First-principles data

* amorphous SiO$_2$ with 4.1 OH/nm², band of the C-C stretch of CH3 bonded to C (mixed with the N-C stretch of CH3 bonded to N; the higher in wavenumber of 2 such; one mode per cell) at the reacting site before the step O-H* + O-Hf(NEtMe)3* → (O)2Hf(NEtMe)2* + HNEtMe (earlier: Hf(NEtMe)4 binds at O-H and loses NEtMe as HNEtMe), 1.5 nm² cell: PBEsol (remark: not checked against measurements; one small patch, and a learned potential made the glass) infrared intensity per cell for polarization perpendicular to the surface 5.5 km/mol